{"formula": "reaction Mo(NH3)Cp2* → Mo(NH3)(Cp)* + (Cp)* on Mo/N-terminated β-Mo2N(001)", "xc": "harmonic transition-state theory on r2SCAN+rVV10//rev-vdW-DF2", "remark": "the same calculation in rev-vdW-DF2 missed its lab check on barriers; the barrier may be far too high, as the path may not begin at the reactant's lowest pose; no saddle was found on the path", "log10 of the site-normalized backward rate constant in s⁻¹ at unit coverages, 300 °C": 9.5}